Within r2SCAN, a pair made of a substitutional silicon impurity at the zirconium site and an oxygen self-interstitial in monoclinic zirconium(IV) oxide (space group #14) (q = -2, 3-fold coordinated O site, host O–Zr bond lengths 2.05–2.16 Å) (remark: such values missed their lab check) is found to have an initial-state O 1s core-level shift ΔE_B with respect to the perfect crystal for the atom at 3.2 Å from the defect centre of -0.56 eV, an initial-state O 1s core-level shift ΔE_B with respect to the perfect crystal for the atom at 3.3 Å from the defect centre of -0.95 eV, an initial-state O 1s core-level shift ΔE_B with respect to the perfect crystal for the atom at 3.8 Å from the defect centre of -0.67 eV, an oxygen 1s initial-state core-level shift (CLS) in binding energy with respect to the pristine crystal, for the one atom with the lower value among 2 inequivalent types 4.1 Å from the center of the defect of -0.50 eV, an initial-state O 1s core-level binding energy shift relative to the pristine crystal for an atom 4.1 Å from the defect center (higher value of 2 inequivalent site types at that distance) of 0.11 eV and an initial-state O 1s core-level shift ΔE_B with respect to the perfect crystal for the atom at 4.4 Å from the defect centre of 0.15 eV.
C on O's site next to C on O's site in monoclinic HfO2 (space group P21/c) (charge 0, on the O site with 4 Hf at 2.14 to 2.25 Å and the O site with 3 Hf at 2.04 to 2.14 Å) was studied in r2SCAN (remark: such values missed their lab check), where its initial-state O 1s core-level shift ΔE_B with respect to the perfect crystal for the atom at 2.7 Å from the defect centre equals -0.24 eV, its initial-state O 1s core-level shift ΔE_B with respect to the perfect crystal for the atom at 2.8 Å from the defect centre equals -0.15 eV, its initial-state O 1s core-level shift ΔE_B with respect to the perfect crystal for the atom at 2.9 Å from the defect centre equals -0.06 eV, its initial-state O 1s core-level shift ΔE_B with respect to the perfect crystal for the atom at 3.0 Å from the defect centre equals -0.04 eV, its ΔE_B(O 1s) relative to the perfect crystal (initial state, mean of 2 atoms 3.2 Å from the defect centre) equals 0.07 eV and its oxygen 1s initial-state core-level shift (CLS) in binding energy with respect to the pristine crystal, for the one atom with the lower value among 2 inequivalent types 3.3 Å from the center of the defect equals -0.04 eV.
A pair made of a substitutional sulfur impurity at the oxygen site and the copper interstitial in α-quartz silicon(IV) oxide (charge state +1) was studied in r2SCAN (remark: such values missed their lab check), where its initial-state O 1s core-level shift ΔE_B with respect to the perfect crystal for the atom at 3.3 Å from the defect centre equals 1.04 eV, its initial-state O 1s core-level shift ΔE_B with respect to the perfect crystal for the atom at 3.5 Å from the defect centre equals 0.77 eV, its initial-state O 1s core-level shift ΔE_B with respect to the perfect crystal for the atom at 3.6 Å from the defect centre equals 0.86 eV, its initial-state O 1s core-level shift ΔE_B with respect to the perfect crystal for the atom at 3.7 Å from the defect centre equals 0.54 eV and its initial-state O 1s core-level shift ΔE_B with respect to the perfect crystal for the atom at 3.9 Å from the defect centre equals 0.89 eV.
Within r2SCAN, a pair made of a substitutional carbon impurity at the oxygen site and a vacant oxygen site in ordered Hf0.5Zr0.5O2 (space group #7) (polar o-phase, Hf/Zr on alternating (001) planes, q = -2, first O site: 2 × Hf at 2.13–2.25 Å, 2 × Zr at 2.13–2.26 Å, second O site: 2 × Hf at 2.12–2.24 Å, 2 × Zr at 2.15–2.26 Å) (remark: such values missed their lab check) is found to have an initial-state O 1s core-level shift ΔE_B with respect to the perfect crystal for the atom at 3.1 Å from the defect centre of -0.37 eV, an initial-state O 1s core-level shift ΔE_B with respect to the perfect crystal for the atom at 3.2 Å from the defect centre of -0.14 eV, an initial-state O 1s core-level shift ΔE_B with respect to the perfect crystal for the atom at 3.7 Å from the defect centre of -0.11 eV and an initial-state O 1s core-level shift ΔE_B with respect to the perfect crystal for the atom at 3.9 Å from the defect centre of -0.29 eV.
The carbon interstitial in α-aluminum(III) oxide (charge state 0) was studied in r2SCAN (remark: such values missed their lab check), where its O 1s BE(defective) − BE(pristine), initial state only, 2-atom mean for the higher-valued of 2 kinds of site at 2.7 Å from the defect centre equals 0.09 eV, its initial-state O 1s core-level shift ΔE_B with respect to the perfect crystal for the atom at 2.8 Å from the defect centre equals 0.08 eV, its initial-state O 1s core-level shift ΔE_B with respect to the perfect crystal for the atom at 3.0 Å from the defect centre equals -0.22 eV and its initial-state O 1s core-level shift ΔE_B with respect to the perfect crystal for the atom at 4.0 Å from the defect centre equals 0.23 eV.
A pair made of the fluorine interstitial and the hydrogen interstitial in bixbyite diindium trioxide (charge state 0) was studied in r2SCAN (remark: such values missed their lab check), where its initial-state O 1s core-level shift ΔE_B with respect to the perfect crystal for the atom at 3.5 Å from the defect centre equals -0.03 eV, its initial-state O 1s core-level shift ΔE_B with respect to the perfect crystal for the atom at 3.6 Å from the defect centre equals -0.01 eV, its initial-state O 1s core-level shift ΔE_B with respect to the perfect crystal for the atom at 3.7 Å from the defect centre equals 0.09 eV, its initial-state O 1s core-level shift ΔE_B with respect to the perfect crystal for the atom at 3.9 Å from the defect centre equals -0.29 eV and its initial-state O 1s core-level shift ΔE_B with respect to the perfect crystal for the atom at 4.9 Å from the defect centre equals 0.23 eV.
Within r2SCAN, a pair made of a substitutional hafnium impurity at the indium site and a substitutional lithium impurity at the zinc site in indium gallium zinc oxide (space group #10) (Ga/Zn row ordering, q = 0, In site with 6 In–O bonds of 2.17–2.23 Å) (remark: such values missed their lab check) is found to have an initial-state O 1s core-level shift ΔE_B with respect to the perfect crystal for the atom at 1.2 Å from the defect centre of -0.47 eV, an initial-state O 1s core-level shift ΔE_B with respect to the perfect crystal for the atom at 1.4 Å from the defect centre of -0.39 eV, a ΔE_B(O 1s) relative to the perfect crystal (initial state, mean of 2 atoms 2.7 Å from the defect centre) of -0.10 eV, an O 1s E_B(defective) − E_B(pristine), initial state only, single atom, 3rd highest value of 3 kinds of site at 3.0 Å from the defect centre of -0.61 eV, an O 1s BE shift vs. defect-free bulk in the initial-state approximation (single atom 3.0 Å from the defect centre, 2nd highest in value of 3 environments at this distance) of -0.55 eV and an oxygen 1s initial-state core-level shift (CLS) in binding energy with respect to the pristine crystal, for the one atom with the highest value among 3 inequivalent types 3.0 Å from the center of the defect of -0.11 eV.